When electrons in ScGa3N4 (Cm) is calculated with HSE06 with spin–orbit coupling, the Seebeck coefficient S at T = 900 K and doping concentration 1e+18 cm⁻³ is -450 μV/K, the Seebeck coefficient S at T = 900 K and doping concentration 1e+19 cm⁻³ is -256 μV/K and the Seebeck coefficient S at T = 900 K and doping concentration 1e+20 cm⁻³ is -97 μV/K.
We ran r²SCAN with spin–orbit coupling on n-type conduction in Cu2HgSnSe4 (Pmn2_1) (remark: The undoped crystal's own electrons and holes change the coefficient by 10 μV/K or more up to 10¹⁸ per cm³ at 300 K, up to 10¹⁹ at 600 K and up to 10¹⁹ at 900 K, and the second set's often at heavier doping and lower temperature too. Those values hang on the gap, and on giving electrons and holes the same relaxation time. r2SCAN can close a real gap) and found that its Seebeck coefficient S at T = 900 K and doping concentration 1e+18 cm⁻³ is -67 μV/K, its Seebeck coefficient S at T = 900 K and doping concentration 1e+19 cm⁻³ is -79 μV/K and its Seebeck coefficient S at T = 900 K and doping concentration 1e+20 cm⁻³ is -101 μV/K.
We ran r²SCAN with spin–orbit coupling on hole carriers in Cu3AsS4 (Pmn2_1) (remark: The undoped crystal's own electrons and holes change the coefficient by 10 μV/K or more up to 10¹⁸ per cm³ at 300 K, up to 10²⁰ at 600 K and up to 10²⁰ at 900 K, and the second set's often at heavier doping and lower temperature too. Those values, of which some even have their sign reversed, hang on the gap, and on giving electrons and holes the same relaxation time. r2SCAN usually makes a gap too narrow. HSE06 gives these bands a gap of 0.94 eV) and found that its Seebeck coefficient S at T = 900 K and doping concentration 1e+18 cm⁻³ is -29 μV/K, its Seebeck coefficient S at T = 900 K and doping concentration 1e+19 cm⁻³ is -6 μV/K, its Seebeck coefficient S at T = 900 K and doping concentration 1e+20 cm⁻³ is 167 μV/K and its Seebeck coefficient S at T = 900 K and doping concentration 1e+21 cm⁻³ is 150 μV/K.
When hole carriers in AsSeS (P2_1) is calculated with r²SCAN with spin–orbit coupling (remark: The undoped crystal's own electrons and holes change the coefficient by 10 μV/K or more up to 10¹⁸ per cm³ at 900 K, and the second set's often at heavier doping and lower temperature too. Those values hang on the gap, and on giving electrons and holes the same relaxation time. r2SCAN usually makes a gap too narrow. HSE06 gives these bands a gap of 1.90 eV), the Seebeck coefficient S at T = 900 K and doping concentration 1e+18 cm⁻³ is 703 μV/K, the Seebeck coefficient S at T = 900 K and doping concentration 1e+19 cm⁻³ is 516 μV/K, the Seebeck coefficient S at T = 900 K and doping concentration 1e+20 cm⁻³ is 320 μV/K and the Seebeck coefficient S at T = 900 K and doping concentration 1e+21 cm⁻³ is 136 μV/K.
When holes in CuCoSnS4 (Imma) is calculated with r²SCAN with spin–orbit coupling (remark: The undoped crystal's own electrons and holes change the coefficient by 10 μV/K or more up to 10¹⁹ per cm³ at 600 K and up to 10²⁰ at 900 K, and the second set's often at heavier doping and lower temperature too. Those values, of which some even have their sign reversed, hang on the gap, and on giving electrons and holes the same relaxation time. r2SCAN usually makes a gap too narrow), the Seebeck coefficient S at T = 900 K and doping concentration 1e+18 cm⁻³ is -169 μV/K, the Seebeck coefficient S at T = 900 K and doping concentration 1e+19 cm⁻³ is -68 μV/K, the Seebeck coefficient S at T = 900 K and doping concentration 1e+20 cm⁻³ is 342 μV/K and the Seebeck coefficient S at T = 900 K and doping concentration 1e+21 cm⁻³ is 221 μV/K.
When n-type conduction in Sr2CaS3 (P-3m1) is calculated with HSE06 with spin–orbit coupling, the Seebeck coefficient S at T = 900 K and doping concentration 1e+18 cm⁻³ is -637 μV/K, the Seebeck coefficient S at T = 900 K and doping concentration 1e+19 cm⁻³ is -439 μV/K, the Seebeck coefficient S at T = 900 K and doping concentration 1e+20 cm⁻³ is -246 μV/K and the Seebeck coefficient S at T = 900 K and doping concentration 1e+21 cm⁻³ is -87 μV/K.
We ran r²SCAN with spin–orbit coupling on hole carriers in BaSr2AlO4F (I4/mcm) and found that its Seebeck coefficient S at T = 900 K and doping concentration 1e+18 cm⁻³ is 791 μV/K, its Seebeck coefficient S at T = 900 K and doping concentration 1e+19 cm⁻³ is 592 μV/K, its Seebeck coefficient S at T = 900 K and doping concentration 1e+20 cm⁻³ is 394 μV/K and its Seebeck coefficient S at T = 900 K and doping concentration 1e+21 cm⁻³ is 197 μV/K.
We ran HSE06 with spin–orbit coupling on electrons in CuGaSnSe4 (I-4) and found that its Seebeck coefficient S at T = 900 K and doping concentration 1e+18 cm⁻³ is -469 μV/K, its Seebeck coefficient S at T = 900 K and doping concentration 1e+19 cm⁻³ is -284 μV/K and its Seebeck coefficient S at T = 900 K and doping concentration 1e+20 cm⁻³ is -166 μV/K.
We ran HSE06 with spin–orbit coupling on n-type conduction in ZnInGaTeS3 (P1) and found that its Seebeck coefficient S at T = 900 K and doping concentration 1e+18 cm⁻³ is -461 μV/K, its Seebeck coefficient S at T = 900 K and doping concentration 1e+19 cm⁻³ is -269 μV/K and its Seebeck coefficient S at T = 900 K and doping concentration 1e+20 cm⁻³ is -126 μV/K.
When holes in Cu4TiS4 (I-42m) is calculated with r²SCAN with spin–orbit coupling, the Seebeck coefficient S at T = 900 K and doping concentration 1e+18 cm⁻³ is 833 μV/K, the Seebeck coefficient S at T = 900 K and doping concentration 1e+19 cm⁻³ is 643 μV/K, the Seebeck coefficient S at T = 900 K and doping concentration 1e+20 cm⁻³ is 445 μV/K and the Seebeck coefficient S at T = 900 K and doping concentration 1e+21 cm⁻³ is 251 μV/K.
We ran HSE06 with spin–orbit coupling on hole carriers in monazite-type BiAsO4 and found that its Seebeck coefficient S at T = 900 K and doping concentration 1e+18 cm⁻³ is 812 μV/K, its Seebeck coefficient S at T = 900 K and doping concentration 1e+19 cm⁻³ is 614 μV/K, its Seebeck coefficient S at T = 900 K and doping concentration 1e+20 cm⁻³ is 416 μV/K and its Seebeck coefficient S at T = 900 K and doping concentration 1e+21 cm⁻³ is 217 μV/K.
When hole carriers in RbAsO2 (Pbcm) is calculated with HSE06 with spin–orbit coupling, the Seebeck coefficient S at T = 900 K and doping concentration 1e+18 cm⁻³ is 839 μV/K, the Seebeck coefficient S at T = 900 K and doping concentration 1e+19 cm⁻³ is 641 μV/K, the Seebeck coefficient S at T = 900 K and doping concentration 1e+20 cm⁻³ is 442 μV/K and the Seebeck coefficient S at T = 900 K and doping concentration 1e+21 cm⁻³ is 244 μV/K.
When n-type conduction in BaAg2GeSeS3 (P1) is calculated with HSE06 with spin–orbit coupling, the Seebeck coefficient S at T = 900 K and doping concentration 1e+18 cm⁻³ is -551 μV/K, the Seebeck coefficient S at T = 900 K and doping concentration 1e+19 cm⁻³ is -356 μV/K, the Seebeck coefficient S at T = 900 K and doping concentration 1e+20 cm⁻³ is -181 μV/K and the Seebeck coefficient S at T = 900 K and doping concentration 1e+21 cm⁻³ is -72 μV/K.
We ran r²SCAN with spin–orbit coupling on n-type conduction in La3SnO6 (Cmc2_1) (remark: The undoped crystal's own electrons and holes change the coefficient by 10 μV/K or more up to 10²⁰ per cm³ at 300 K, up to 10²⁰ at 600 K and up to 10²¹ at 900 K, and the second set's often at heavier doping and lower temperature too. Those values, of which some even have their sign reversed, hang on the gap, and on giving electrons and holes the same relaxation time. r2SCAN can close a real gap. HSE06 gives these bands no gap) and found that its Seebeck coefficient S at T = 900 K and doping concentration 1e+18 cm⁻³ is 1 μV/K, its Seebeck coefficient S at T = 900 K and doping concentration 1e+19 cm⁻³ is 1 μV/K, its Seebeck coefficient S at T = 900 K and doping concentration 1e+20 cm⁻³ is 1 μV/K and its Seebeck coefficient S at T = 900 K and doping concentration 1e+21 cm⁻³ is 7 μV/K.
We ran r²SCAN with spin–orbit coupling on n-type conduction in MgV2O6 (C2/c) (remark: The electrons are so heavy that they may hop rather than move in bands, which the calculation assumes) and found that its Seebeck coefficient S at T = 900 K and doping concentration 1e+18 cm⁻³ is -861 μV/K, its Seebeck coefficient S at T = 900 K and doping concentration 1e+19 cm⁻³ is -663 μV/K, its Seebeck coefficient S at T = 900 K and doping concentration 1e+20 cm⁻³ is -465 μV/K and its Seebeck coefficient S at T = 900 K and doping concentration 1e+21 cm⁻³ is -266 μV/K.
When n-type conduction in Ba2OSe (P4/nmm) is calculated with HSE06 with spin–orbit coupling, the Seebeck coefficient S at T = 900 K and doping concentration 1e+18 cm⁻³ is -549 μV/K, the Seebeck coefficient S at T = 900 K and doping concentration 1e+19 cm⁻³ is -353 μV/K and the Seebeck coefficient S at T = 900 K and doping concentration 1e+20 cm⁻³ is -168 μV/K.